{"compound": "Cr2TeO6", "space_group": "P4_2/mnm", "system": "spins alternating (100) planes", "method": "MS2", "remark": "doubtful: it includes the strain energy of another functional's geometry", "energy relative to the ferromagnetic start [meV per Cr atom]": -30.16}
{"compound": "CrNb3C2N2", "space_group": "P3m1", "system": "spins alternating (0001) planes", "method": "r²SCAN", "remark": "doubtful: it includes the strain energy of another functional's geometry", "energy relative to the ferromagnetic start [meV per Cr atom]": -1.60}
{"compound": "BiCr2Te6", "space_group": "P-31m", "system": "spins alternating (11-20) planes", "method": "r²SCAN", "remark": "doubtful: it includes the strain energy of another functional's geometry", "energy relative to the ferromagnetic start [meV per Cr atom]": 65.72}
{"compound": "BaAgCrTe3", "space_group": "P21/m", "system": "spins alternating (010) planes", "method": "HSE", "remark": "doubtful: it includes the strain energy of another functional's geometry", "energy relative to the ferromagnetic start [meV per Cr atom]": 32.26}
{"compound": "CrScO4", "space_group": "I4_1/amd", "system": "no spin", "method": "SCAN", "remark": "doubtful: it includes the strain energy of another functional's geometry", "energy relative to the ferromagnetic start [meV per Cr atom]": 463.2}
{"compound": "CrHf2Si2", "space_group": "C2/m", "system": "no spin", "method": "vdW-DF", "remark": "doubtful: it includes the strain energy of another functional's geometry", "energy relative to the ferromagnetic start [meV per Cr atom]": 94.53}
{"compound": "CrLiCs2H6", "space_group": "P-3m1", "system": "spins alternating (0001) planes", "method": "vdW-DF2", "remark": "doubtful: it includes the strain energy of another functional's geometry", "energy relative to the ferromagnetic start [meV per Cr atom]": -0.12}
{"compound": "AuPd3Cr", "space_group": "C2/c", "system": "spins alternating (001) planes", "method": "r2SCAN-L", "remark": "doubtful: it includes the strain energy of another functional's geometry", "energy relative to the ferromagnetic start [meV per Cr atom]": -113.8}
{"compound": "CrRb2Cl2Br2", "space_group": "I4/mmm", "system": "no spin", "method": "GGA-PBEsol", "remark": "doubtful", "energy relative to the ferromagnetic start [meV per Cr atom]": 1955}
{"compound": "Al2Cr", "space_group": "Pnma", "system": "no spin", "method": "LDA", "remark": "doubtful: it includes the strain energy of another functional's geometry", "energy relative to the ferromagnetic start [meV per Cr atom]": 26.16}
{"compound": "CrZr2NbN4", "space_group": "I-4m2", "system": "no spin", "method": "LDA", "remark": "doubtful: it includes the strain energy of another functional's geometry", "energy relative to the ferromagnetic start [meV per Cr atom]": 423.6}
{"compound": "ordered CrAl0.5In0.5Se3", "space_group": "Cm", "system": "no spin", "method": "r2SCAN+rVV10", "energy relative to the ferromagnetic start [meV per Cr atom]": 2154}